First-principles data

* BaFe$_{2}$S$_{3}$ (Pm, no. 6): r2SCAN and PBEsol+U vibrational part of the static dielectric constant 9.21, highest LO frequency of the IR-active modes 399 cm-1